{"compound": "Ir2Nb", "space_group": "I4/mmm, No. 139", "method": "r2SCAN", "frequency of the lowest Γ-point optical mode (negative values denote imaginary frequencies) [1/cm]": 64.18}
{"compound": "Ca2H8PdPt", "space_group": "C2/m, No. 12", "method": "SCAN+rVV10", "theoretical band gap [eV]": 1.3}
{"compound": "CaCu2Ge2Y", "space_group": "P-3m1, No. 164", "method": "PET-OMat-S (machine-learned potential)", "remark": "without LO-TO splitting", "highest optical phonon frequency at Γ [1/cm]": 222}
{"compound": "LuPd2Sb2Zr", "space_group": "P-3m1, No. 164", "method": "LDA", "formation enthalpy [eV per atom]": -0.8}